First-principles data

| compound | case | method | remark | bulk-to-segregation-site energy difference for the solute, substitutional in bulk NiAl as reference (negative = exothermic segregation) [eV] |
|---|---|---|---|---|
| Cu substituting for Ni at the Σ7 (321)[-111] symmetric tilt grain boundary in CsCl-type NiAl | substituting for Ni 2.1 Å from the boundary plane, one solute atom per 0.92 nm² | DFT-r2SCAN | not checked against measurements | -0.15 |